Simulation summary

Q: What does DFT (r2SCAN) give for NpAu2In (Fm-3m)?
A: The net magnetic moment is 0.00 μB/atom.

Q: What does DFT (r2SCAN) give for Gd2Ni2In (Cmmm)?
A: The net magnetic moment is 0.00 μB/atom.

Task: estimate the vdW-DF3-opt2 result for Ca2CdBr6 (P-31m).
Answer: net magnetic moment 0.00 μB/atom

Task: estimate the DFT (r2SCAN) result for Mg2HfB4 (R-3m).
Answer: net magnetic moment 0.00 μB/atom

Task: estimate the DFT (r2SCAN) result for LaTi3PbBi3 (Fmmm).
Answer: net magnetic moment 0.00 μB/atom

Task: estimate the DFT (r2SCAN) result for Ba2RhPt (P-3m1).
Answer: net magnetic moment 0.00 μB/atom

Q: What does DFT (r2SCAN) give for BaZn2Si2O7 (Cmcm)?
A: The net magnetic moment is 0.00 μB/atom.

Q: What does DFT (PBE) give for La2PTe (R-3m)?
A: The net magnetic moment is 0.00 μB/atom.

Q: What does r2SCAN+rVV10 give for ThNi2Ge2 (I4/mmm)?
A: The net magnetic moment is 0.00 μB/atom.

Task: estimate the r2SCAN+rVV10 result for UMoO4F4 (P321).
Answer: net magnetic moment 0.00 μB/atom

Task: estimate the DFT (r2SCAN) result for K2Zn(SO3)2 (R-3m).
Answer: net magnetic moment 0.00 μB/atom

Task: estimate the DFT (r2SCAN) result for PbTaF7 (P2_1).
Answer: net magnetic moment 0.00 μB/atom

Task: estimate the DFT (r2SCAN) result for Ni2Np3B2N3 (I4/mmm).
Answer: net magnetic moment 1.11 μB/atom

Q: What does r2SCAN+rVV10 give for KMg2Pt (Cmcm)?
A: The net magnetic moment is 0.00 μB/atom.

Task: estimate the DFT (r2SCAN) result for CoRh3O6 (P2_1).
Answer: net magnetic moment 0.00 μB/atom

Q: What does r2SCAN+rVV10 give for Ba2ThN2 (P-3m1)?
A: The net magnetic moment is 0.00 μB/atom.

Task: estimate the DFT (r2SCAN) result for TbMgNi (Cmcm) (remark: 4f moments left out).
Answer: net magnetic moment 0.00 μB/atom

Task: estimate the r2SCAN+rVV10 result for RbGeBr3 (rubidium germanium bromide) (R3c).
Answer: net magnetic moment 0.00 μB/atom

Q: What does r2SCAN+U give for KVTeO6 (P3)?
A: The net magnetic moment is 0.00 μB/atom.

Q: What does DFT (r2SCAN) give for NaPaF6 (P4_2/m)?
A: The net magnetic moment is 0.00 μB/atom.

Q: What does r2SCAN+rVV10 give for Hf2N2Te (P-3m1)?
A: The net magnetic moment is 0.00 μB/atom.

Q: What does DFT (r2SCAN) give for defect chalcopyrite zinc thiogallate (I-4)?
A: The net magnetic moment is 0.00 μB/atom.

Q: What does r2SCAN+rVV10 give for cristobalite-type boron arsenate?
A: The net magnetic moment is 0.00 μB/atom.

Q: What does DFT (r2SCAN) give for ZnGe3AsF (Imma)?
A: The net magnetic moment is 0.00 μB/atom.